gas-phase reaction GaMe2(O2CH) → GaMe2 + O2CH; PBE0-D3(BJ); Ga-L bond length in the reactant (L = leaving ligand, bound through O): 2.053 Å; overall Wiberg-Mayer bond order between the leaving ligand and the rest of the complex: 0.78; total Bader charge of the departing ligand in the reactant complex: -0.72 e; vertical electronic dissociation energy (unrelaxed fragments): 513 kJ/mol
the gas-phase reaction GaMe3(thf) → GaMe3 + THF, thf: tetrahydrofuran; PBE0-D3(BJ); Ga-L bond length in the reactant (L = leaving ligand, bound through O): 2.189 Å; overall Wiberg-Mayer bond order between the leaving ligand and the rest of the complex: 0.29; inverse compliance constant of the breaking bond: 49 N/m; total Bader charge of the departing ligand in the reactant complex: 0.05 e; vertical electronic dissociation energy (unrelaxed fragments): 73 kJ/mol
the gas-phase reaction Ga(NMe2)2(OH) → Ga(NMe2)2 + OH; PBE0-D3(BJ); Ga-L bond length in the reactant (L = leaving ligand, bound through O): 1.786 Å; overall Wiberg-Mayer bond order between the leaving ligand and the rest of the complex: 0.84; inverse compliance constant of the breaking bond: 356 N/m; total Bader charge of the departing ligand in the reactant complex: -0.66 e; vertical electronic dissociation energy (unrelaxed fragments): 441 kJ/mol
gas-phase reaction Ga(OAc)3 → Ga(OAc)2 + OAc; PBE0-D3(BJ); Ga-L bond length in the reactant (L = leaving ligand, bound through O): 2.004 Å; overall Wiberg-Mayer bond order between the leaving ligand and the rest of the complex: 0.80; total Bader charge of the departing ligand in the reactant complex: -0.67 e; vertical electronic dissociation energy (unrelaxed fragments): 454 kJ/mol
the gas-phase reaction Ga(OMe)3 → Ga(OMe)2 + OMe; PBE0-D3(BJ); Ga-L bond length in the reactant (L = leaving ligand, bound through O): 1.760 Å; overall Wiberg-Mayer bond order between the leaving ligand and the rest of the complex: 0.84; inverse compliance constant of the breaking bond: 395 N/m; total Bader charge of the departing ligand in the reactant complex: -0.63 e; vertical electronic dissociation energy (unrelaxed fragments): 366 kJ/mol
gas-phase reaction GaCl2(OiPr) → GaCl2 + OiPr; PBE0-D3(BJ); Ga-L bond length in the reactant (L = leaving ligand, bound through O): 1.750 Å; overall Wiberg-Mayer bond order between the leaving ligand and the rest of the complex: 0.88; inverse compliance constant of the breaking bond: 408 N/m; total Bader charge of the departing ligand in the reactant complex: -0.58 e; vertical electronic dissociation energy (unrelaxed fragments): 364 kJ/mol
gas-phase reaction Ga(thd)3 → Ga(thd)2 + thd, thd: 2,2,6,6-tetramethyl-3,5-heptanedionato; PBE0-D3(BJ); Ga-L bond length in the reactant (L = leaving ligand, bound through O): 1.963 Å; overall Wiberg-Mayer bond order between the leaving ligand and the rest of the complex: 0.86; total Bader charge of the departing ligand in the reactant complex: -0.71 e; vertical electronic dissociation energy (unrelaxed fragments): 510 kJ/mol